At the rev-vdW-DF2 level, Ag2ZnSiS2Te2 (space group Fmm2) shows a density of states N(E) averaged over approximately EF ± 0.4 eV of 0.103 states/eV per atom.
At the BLYP level, W₂SeSO₈ (space group Cm) shows a density of states N(E) averaged over approximately EF ± 0.4 eV of 0.223 states/eV per atom.